Q: What does rev-vdW-DF2 give for GaSnSe2 (P3m1)?
A: The volume is 28 Å3/atom.

Task: estimate the r2SCAN+rVV10 result for MoBi₂O₅ (P2₁/c, no. 14).
Answer: volume 15 Å3/atom

Task: estimate the DFT-r2SCAN result for the (101̄2) surface of Ru₂B₃ (P6₃/mmc, no. 194).
Answer: electron work function 4.9 eV

Task: estimate the r2SCAN+rVV10 result for PtPbS₃ (Pnma, no. 62).
Answer: net spin moment 0.0 μB per atom